## the aqueous cleavage of the Ge-Si bond of Ge(SiH3)2F-SiH3 (a cluster model of SiGe) by F⁻, 3 further explicit waters, etchant at 1 mol/L, direct path with no adduct
ωB97M-V/SMD//B3LYP-D4 results
remark: this method missed its lab check
G(reactant complex) − G(separated reactants) at 25 °C: 23.1 kJ mol⁻¹
Gibbs energy of the transition state relative to the separated reactants (Ge-F forms, Ge-O forms, Ge-Si breaks and H transfer, 25 °C): 146.3 kJ/mol
Gibbs energy ΔG of the post-reactive complex relative to the reactants at infinite separation (25 °C): 2.5 kJ mol⁻¹

## the aqueous cleavage of the Si-O bond of Si(OH)-O at a corner of the prism Si6O9, on the edge between its two triangles, whose other corners bear H (a cluster model of SiO2) by HF, 3 further explicit waters, etchant at 1 mol/L, associative path
ωB97M-V/C-PCM//B3LYP-D4 results
remark: this method missed its lab check
G(reactant complex) − G(separated reactants) at 25 °C: 26.3 kJ mol⁻¹
first transition-state free energy referenced to the reactants at infinite separation (silicon–fluorine bond formation, 25 °C): 54.8 kJ mol⁻¹
ΔG for forming the first intermediate, an adduct, from the separate reactants at 25 °C: 54.7 kJ mol⁻¹
Gibbs free energy change from the isolated reactants to the second transition state (involving 2 H transfers) at 25 °C: 63.9 kJ mol⁻¹
relative Gibbs energy of the adduct INT2 (25 °C, separated reactants as zero): 57.6 kJ mol⁻¹
ΔG(TS3, Si–O cleavage) vs. separated reactants at 25 °C: 61.2 kJ mol⁻¹

## SiH(SiH3)2-H + HO2⁻ reaction (aqueous Si-H oxidation, cluster model of Si), no further explicit waters, etchant at 1 mol/L
LC-ωPBE-D3(BJ)/SMD//B3LYP-D4 results
remark: this method missed its lab check; with so few waters the separated reactants lie too high, so the etchant seems too reactive
G(reactant complex) − G(separated reactants) at 25 °C: 25.8 kJ mol⁻¹
Gibbs energy ΔG of the post-reactive complex relative to the reactants at infinite separation (25 °C): -422.8 kJ mol⁻¹

## Si-Ge bond breaking by NH3(aq) in SiGe modeled as a Si(GeH3)(OH)2-GeH3 cluster, with 3 extra explicit water molecules and 1 M etchant, via an associative route
r2SCAN-D4/SMD//B3LYP-D4 results
remark: this method missed its lab check
G(reactant complex) − G(separated reactants) at 25 °C: 5.9 kJ mol⁻¹
first transition-state free energy referenced to the reactants at infinite separation (silicon–nitrogen bond formation, 25 °C): 46.0 kJ mol⁻¹
ΔG for forming the first intermediate, an adduct, from the separate reactants at 25 °C: 41.4 kJ mol⁻¹
Gibbs free energy of the second intermediate (bond cleaved, new group on the central atom) relative to the separated reactants at 25 °C: 64.0 kJ mol⁻¹
G_rel of the 3rd TS (H transfer, T = 25 °C, zero at separated reactants): 58.2 kJ mol⁻¹
Gibbs energy ΔG of the post-reactive complex relative to the reactants at infinite separation (25 °C): -33.3 kJ mol⁻¹